DFT results

Task: estimate the r2SCAN molecular dynamics result for the recoil ejection of SiCl from the surface of Si(100)-2×1 passivated with one OH/H pair per dimer, OH aligned along one side of the row, after OH-to-Cl exchange at 0.8 nm⁻² (kick along the outward normal to the group SiCl as a whole, which has 3 Si-Si bonds to the surface and whose Si lies 2.10 Å below the highest atom, 1.18 nm² cell at 0 K, one trajectory after a recoil of 10.16 eV).
Answer: kinetic energy of SiCl along the surface normal at t = 10.3 fs 9.03 eV, kinetic energy of SiCl along the surface normal at t = 19.3 fs 7.13 eV, kinetic energy of SiCl along the surface normal at t = 31.3 fs 4.79 eV, kinetic energy of SiCl along the surface normal at t = 46.3 fs 3.19 eV, kinetic energy of SiCl along the surface normal at t = 62.8 fs 2.27 eV and kinetic energy of SiCl along the surface normal at t = 85.3 fs 1.39 eV